Simulation summary

Within DFT (r2SCAN), antipolar orthorhombic (Pbca) Hf0.5Zr0.5O2 with Ba on 6.25% of the cation sites and Nb on 12.5% of the cation sites (stress-free, one quasi-random Hf13Zr13Nb4Ba2O64 cell) (remark: not checked against measurements) is found to have a relative energy (polar Pca2_1 phase = 0) of -16.0 meV per formula unit. ZrO2 in the monoclinic P21/c phase, anion-codoped with N (3.12% of anion sites) and H (3.12% of anion sites) (unstrained Zr32O60N2H2 supercell) was studied in DFT (LDA) (remark: not checked against measurements), where its relative energy (polar Pca2_1 phase = 0) equals -50.6 meV per formula unit. Within r²SCAN+rVV10, monoclinic (P21/c) HfO2 with Al on 6.25% of the cation sites, Gd on 6.25% of the cation sites and compensating vacancies on 3.12% of the O sites (stress-free, one quasi-random Hf28Al2Gd2O62 cell) (remark: not checked against measurements; the polar phase is strongly distorted) is found to have a relative energy (polar Pca2_1 phase = 0) of -26.8 meV per formula unit. Eu-doped m-HfO2 (P21/c), 6.25 cat% Eu, with 1.56% compensating O vacancies (fully relaxed Hf30Eu2O63 supercell, one special quasi-random structure) was studied in DFT (r2SCAN) (remark: not checked against measurements), where its relative energy (polar Pca2_1 phase = 0) equals -46.8 meV per formula unit. tetragonal (P42/nmc) HfO2 with Sc on 3.12% of the cation sites and P on 3.12% of the cation sites (stress-free, one quasi-random Hf30ScPO64 cell) was studied in DFT-PBEsol (remark: the same calculation in r2SCAN+rVV10 missed its lab check), where its relative energy (polar Pca2_1 phase = 0) equals -2.4 meV per formula unit. Within HSE06 on r²SCAN+rVV10 geometries, monoclinic (P21/c) Hf0.5Zr0.5O2 with Al on 6.25% of the cation sites and P on 6.25% of the cation sites (stress-free, one quasi-random Hf14Zr14Al2P2O64 cell) (remark: not checked against measurements; a more distorted form of the stress-free monoclinic phase is lower) is found to have a relative energy (polar Pca2_1 phase = 0) of -74.4 meV per formula unit. Within DFT (LDA), HfO2 in the monoclinic P21/c phase, anion-codoped with N (1.56% of anion sites) and H (1.56% of anion sites) (unstrained Hf32O62NH supercell) (remark: not checked against measurements) is found to have a relative energy (polar Pca2_1 phase = 0) of -56.9 meV per formula unit. the P21/c monoclinic phase of Hf0.5Zr0.5O2 with Mg dopants on 3.12% of cation sites and W co-dopants on 3.12% (fully relaxed Hf15Zr15MgWO64 supercell, one special quasi-random structure) was studied in DFT-PBEsol (remark: not checked against measurements), where its relative energy (polar Pca2_1 phase = 0) equals -53.5 meV per formula unit. Within r²SCAN+rVV10, Tm:Hf0.5Zr0.5O2 in the antipolar Pbca phase, 12.5 cation% Tm, with compensating V_O on 3.12% of O sites (fully relaxed Hf14Zr14Tm4O62 supercell, one special quasi-random structure) (remark: not checked against measurements) is found to have a relative energy (polar Pca2_1 phase = 0) of -2.5 meV per formula unit. Within DFT-PBEsol, Tb-doped tetragonal (P42/nmc) Hf0.5Zr0.5O2 with Tb on 12.5% of cation sites and compensating vacancies on 3.12% of O sites (fully relaxed Hf14Zr14Tb4O62 supercell, one special quasi-random structure) (remark: the same calculation in r2SCAN+rVV10 missed its lab check; the tetragonal cell is distorted, and is tetragonal only on average; nearer to cubic than to tetragonal) is found to have a relative energy (polar Pca2_1 phase = 0) of -23.8 meV per formula unit. Within r²SCAN+rVV10, lanthanum and fluorine co-doped monoclinic ZrO2 (P21/c) with cation-site and anion-site dopant fractions of 6.25% and 3.12% respectively (fully relaxed Zr30La2O62F2 supercell, one special quasi-random structure) (remark: not checked against measurements) is found to have a relative energy (polar Pca2_1 phase = 0) of -15.0 meV per formula unit. antipolar orthorhombic (Pbca) ZrO2 with N on 1.56% of the anion sites and H on 1.56% of the anion sites (unstrained Zr32O62NH supercell) was studied in r²SCAN+rVV10 (remark: not checked against measurements), where its relative energy (polar Pca2_1 phase = 0) equals -12.7 meV per formula unit. ZrO2 + 6.25 at.% Y + 3.12 at.% W (cation basis), orthorhombic Pbca, antipolar (fully relaxed Zr29Y2WO64 supercell, one special quasi-random structure) was studied in r²SCAN+rVV10 (remark: not checked against measurements), where its relative energy (polar Pca2_1 phase = 0) equals -14.5 meV per formula unit. Within HSE06 on r²SCAN+rVV10 geometries, tetragonal (P42/nmc) ZrO2 co-doped with 3.12 at.% Ba and 6.25 at.% Ta (cation basis) (fully relaxed Zr29Ta2BaO64 supercell, one special quasi-random structure) (remark: the same calculation in r2SCAN+rVV10 missed its lab check) is found to have a relative energy (polar Pca2_1 phase = 0) of 23.5 meV per formula unit. Within HSE06 on r²SCAN+rVV10 geometries, Al/H co-doped ZrO2 (antipolar o-phase, Pbca, 6.25% Al on cation sites, 3.12% H on anion sites) (fully relaxed Zr30Al2O62H2 supercell, one special quasi-random structure) (remark: not checked against measurements) is found to have a relative energy (polar Pca2_1 phase = 0) of 15.2 meV per formula unit. Within DFT (r2SCAN), Y:Hf0.75Zr0.25O2 in the antipolar Pbca phase, 12.5 cation% Y, with compensating V_O on 3.12% of O sites (fully relaxed Hf21Zr7Y4O62 supercell, one special quasi-random structure) (remark: not checked against measurements) is found to have a relative energy (polar Pca2_1 phase = 0) of -1.4 meV per formula unit. Within DFT-PBEsol, antipolar orthorhombic (Pbca) HfO2 with S on 1.56% of the anion sites (unstrained Hf32O63S supercell) (remark: not checked against measurements) is found to have a relative energy (polar Pca2_1 phase = 0) of -18.6 meV per formula unit. Within DFT-PBEsol, Ti-doped Pbcn Hf0.75Zr0.25O2 (6.25 cat.% Ti) (fully relaxed Hf23Zr7Ti2O64 supercell, one special quasi-random structure) (remark: not checked against measurements) is found to have a relative energy (polar Pca2_1 phase = 0) of 52.3 meV per formula unit.